| crystal | case | functional | remark | result |
|---|---|---|---|---|
| bare TiN(100) | inhibitor layer of p-toluidine (bound by toluidine → C7H8N* + ½ H2), 1.78 nm² cell | RPBE//r2SCAN+rVV10 | r2SCAN+rVV10 missed its lab check on layers' densities and losses | reaction energy per added molecule from 0 to 0.6 per nm² 0.38 eV |
| amorphous SiO₂ with 4.1 OH/nm² | reaction C7H5O2* + H* → PhCOOH at a full inhibitor layer of benzoic acid (bound by PhCOOH + OH* → C7H5O2* + H2O; 3.4 per nm²), 1.45 nm² supercell | transition-state theory on HSE06-D3(BJ)//r2SCAN+rVV10 | r2SCAN+rVV10 missed its lab check on layers' densities and losses; an unconfirmed saddle; one patch of a glass that a learned potential made; the slab has a lower form; with estimated vibrations | Arrhenius parameter Ea for the forward rate constant at 250 °C 1.02 eV; log10 of the forward rate constant in s⁻¹ at 250 °C 3.6; base-10 logarithm of the reverse rate coefficient in s⁻¹ at 250 °C 11.7 |
| amorphous Al₂O₃ with 7.2 OH/nm² | reaction WF6 → WF5* + F* at a full inhibitor layer of bis(dimethylamino)dimethylsilane (bound by SiMe2(NMe2)2 + H* → SiC4H12N* + C2H7N; 1.8 per nm²), surface cell area 1.11 nm², p = 10 Pa | transition-state theory on r2SCAN+rVV10 | not checked against measurements; from a constrained structure, not a true saddle; one patch of a glass that a learned potential made; other bonds change too; the slab has a lower form; the top may be a constrained point on the way into the layer; with estimated vibrations | kB T² d ln k/dT for the reaction from the adsorbed state at 400 °C 0.13 eV; base-10 logarithm of the Arrhenius A factor for reaction from the adsorbed precursor state in s⁻¹ at 400 °C 10.6; log10[k(400 °C)/s⁻¹] for the adsorbed precursor state reacting 9.6; log10 of the reaction probability per surface collision at 400 °C -4.1 |
| clean Ru(0001) surface | reaction Ru(tmm)(CO)3 → C7H5O3Ru* + H* (by C-H scission; Ru(tmm)(CO)3 = tricarbonyl(trimethylenemethane)ruthenium) at a full inhibitor layer of (dimethylamino)dimethyl(octyl)silane (bound by SiMe2(nOct)(NMe2) → SiC12H28N* + ½ H2; 1.9 per nm²), 1.57 nm² supercell | rev-vdW-DF2//r2SCAN+rVV10 | not checked against measurements; an unconfirmed saddle | apparent activation energy relative to the separated reactants 0.15 eV; Ea from the adsorbed state 0.98 eV; shift of the transition-state energy by the inhibitor, inhibited less uninhibited surface, each at its best site 3.19 eV |
| germanium (100) surface, 2×1 dimer reconstruction, with one hydrogen atom on each dimer atom | reaction PH2(tBu) → PH(tBu)* + H* (PH2(tBu) = (tert-butyl)phosphine), surface cell area 1.28 nm², p = 10 Pa | transition-state theory on r2SCAN+rVV10 | this method missed its lab check on sticking probabilities | kB T² d ln k/dT for the reaction from the adsorbed state at 250 °C 1.04 eV; base-10 logarithm of the Arrhenius A factor for reaction from the adsorbed precursor state in s⁻¹ at 250 °C 11.9; log10[k(250 °C)/s⁻¹] for the adsorbed precursor state reacting 1.9; base-10 logarithm of the reverse rate coefficient in s⁻¹ at 250 °C 2.7; log10 of the site-normalized forward reaction rate in s⁻¹ at 250 °C, treating the reaction as irreversible -7.6 |
| amorphous-like RuO₂ layer on Ru(0001) with 3.8 surface OH per nm² (modelling Ru's native oxide) | reaction C2H3O2* + H2O → AcOH + OH* at a full inhibitor layer of acetic acid (bound by AcOH + OH* → C2H3O2* + H2O; 3.8 per nm²), surface cell area 1.57 nm², p = 10 Pa | transition-state theory on optB88-vdW//r2SCAN+rVV10 | r2SCAN+rVV10 missed its lab check on layers' densities and losses; a structure isn't fully relaxed; its electronic state is in doubt; one patch of a glass that a learned potential made; other bonds change too; the loss may only thin the layer; with estimated vibrations | lg(r_net / s⁻¹) per site, competing pathways excluded, T = 150 °C -6.3; lg(r_net / s⁻¹) per site, competing pathways excluded, T = 250 °C -3.5; lg(r_net / s⁻¹) per site, competing pathways excluded, T = 350 °C -2.0; lg(r_net / s⁻¹) per site, competing pathways excluded, T = 450 °C -0.9 |
| clean Cu(111) surface | reaction CCTBA → Co2(CO)5(C6H10)* + CO* (CCTBA = dicobalt hexacarbonyl tert-butylacetylene) at a full inhibitor layer of aniline (bound by aniline → C6H6N* + ½ H2; 5.4 per nm²), less one molecule per cell,, 1.48 nm² supercell | r2SCAN+rVV10 | not checked against measurements; a higher saddle may lie on the way; a surface atom is drawn up, over an unknown barrier; an unconfirmed saddle | apparent activation energy relative to the separated reactants 2.23 eV; Ea from the adsorbed state 3.02 eV |
| bare Co(0001) | reaction Hf(NEtMe)4 → C12H31HfN4* + H* (by C-H scission; Hf(NEtMe)4 = tetrakis(ethylmethylamido)hafnium), 1.47 nm² cell, gas at 10 Pa | transition-state theory on optB88-vdW//r2SCAN+rVV10 | r2SCAN+rVV10 missed its lab check on sticking probabilities; with estimated vibrations | kB T² d ln k/dT for the reaction from the adsorbed state at 250 °C 0.53 eV; log10[k(250 °C)/s⁻¹] for the adsorbed precursor state reacting 9.8; base-10 logarithm of the reverse rate coefficient in s⁻¹ at 250 °C 6.2; log10 of the reaction probability per surface collision at 250 °C 0.0 |